Simulation summary

- stannite ZnCu2GeTe4: revPBE0 calculated E_gap (HOMO-LUMO) 1.042 eV
- BiLa3S2(11-20) surface in P-3m1, #164, slab thickness = 4.3 Å: HSE06 (remark: doubtful) mean density of states in a window of roughly ±0.2 eV centred on E_F 0.487 states/eV per atom
- Ba2BiTaO6 in R-3, Zr substituting for Ta, 1 in 4: LDA (remark: doubtful: it includes the strain energy of another functional's geometry) substitution energy E_sub 0.78 eV
- ZnMg5(11-20) surface in P-6m2, #187, slab thickness = 6.3 Å: PET-OMat-S (machine-learned potential) specific surface energy 0.64 J/m2
- ZnPt3Sb2 in Cmcm, #63: PBEsol mean density of states in a window of roughly ±0.4 eV centred on E_F 0.387 states/eV per atom, Voigt–Reuss–Hill shear modulus 39.83 GPa, Young's modulus (Voigt–Reuss–Hill average) 109.0 GPa, Poisson's ratio (Voigt–Reuss–Hill average) 0.368, polycrystalline longitudinal sound velocity 3.833 km s⁻¹, polycrystalline transverse sound velocity 1.750 km s⁻¹
- PdRhSrP2(1 0 0) surface in I-4m2, #119, slab thickness = 4.1 Å: MACE-MPA-0 (machine-learned potential) specific surface energy 0.78 J/m2
- 3R-GaCuO2: HSE06 (remark: doubtful: it includes the strain energy of another functional's geometry) ΔH_f -1.43 eV per atom
- MgAsTe2Br in C2/m: evGW0@r²SCAN calculated electronic band gap 1.64 eV
- ordered Cd0.5Zn0.5Se0.875Te0.125 in P3m1, #156, Ga_Cd defect (site 3 of 4), 1 of 12 replaced: HSE06 calculated widest gap in the density of states around E_F 1.242 eV, calculated E_gap (HOMO-LUMO) 0.000 eV
- SnMo2WS8 in P-6m2, #187, Se_S defect (site 1 of 4), 1 of 24 replaced: r²SCAN+D3(BJ)-ATM calculated E_gap (HOMO-LUMO) 0.058 eV
- Y2Sc4As3Te3 in P-1: r²SCAN crystal density 5.486 g/cc, mean distance to the closest neighbouring atom 2.800 Å, a 7.028 Å, unit-cell parameter b 7.032 Å, c-axis lattice parameter 7.212 Å, average distance between Sc and its 6 nearest neighbours 2.885 Å
- Zn4AgAu5 in P4/mmm, #123: HSE06 mean density of states in a window of roughly ±0.2 eV centred on E_F 0.212 states/eV per atom
- Pb2AlNaO6 in R3, #146, Na_Al⁰ defect, periodic cell with 40 atoms: LDA total magnetic moment per cell 2 μB, maximum site-projected spin moment 0.485 μB
- AlB2-type ScB2(10-11) surface, slab thickness = 17.1 Å: SevenNet-0 (machine-learned potential) specific surface energy 1.81 J/m2
- Zn3Au2Nb in P4/mmm, #123, N_i⁰ defect, periodic cell with 24 atoms: r²SCAN-L mean density of states in a window of roughly ±0.4 eV centred on E_F 0.402 states/eV per atom
- Sn2Se3Te in Pmn21: rVV10 (remark: doubtful: it relaxed to a cell whose proportions differ from the given one's by over 8%) K_0 37 GPa